Calculated properties

According to r2SCAN+rVV10, a neutral In atom on Si's site in clean Si(001)-(2×1) whose top two atomic layers are Ge (surface cell area 2.36 nm²) (remark: this method missed its lab check; includes a rearrangement of the surface) has a segregation energy from the ninth atomic layer to the third atomic layer (under a dimer row) (negative if favourable) of -0.93 eV and a segregation energy from the ninth atomic layer to the fourth atomic layer (under a dimer row) (negative if favourable) of -0.36 eV.
At the PBEsol on rescaled r2SCAN geometries level, a free-standing 0.48 nm diameter [111] nanowire of TiN (Fm-3m) (14 atoms per repeat, as Ti7N7, in a competing spin state with moments of up to 0.1 μB that sum to 0.23 μB) (remark: not checked against measurements; another spin state competes) shows a ballistic conductance per cross-sectional area (300 K, current along the wire) of 0.392 ×10¹⁵ S/m².
According to r2SCAN+rVV10//rev-vdW-DF2, Ti(CH3CH(CH3)O) adsorbed on Si-terminated C54-TiSi2(111) (remark: the same calculation in rev-vdW-DF2 missed its lab check) has a formation energy (against Ti(s), CH4(g), H2O(g) and H2(g)) of -0.06 eV.
According to transition-state theory on rev-vdW-DF2//r2SCAN+rVV10, bis(diethylamino)silane adsorbed on a full inhibitor layer of aniline (bound by aniline → C6H6N* + ½ H2; 2.6 per nm²), less one molecule per cell, on clean Mo(110) (1.54 nm² surface unit cell) (remark: not checked against measurements; with estimated vibrations) has a Arrhenius activation energy of molecular desorption (250 °C) of 2.61 eV, a log10 of the rate constant of molecular desorption in s⁻¹ (150 °C) of -10.8, a log10 of the rate constant of molecular desorption in s⁻¹ (250 °C) of -4.9 and a log10 of the rate constant of molecular desorption in s⁻¹ (350 °C) of -0.8.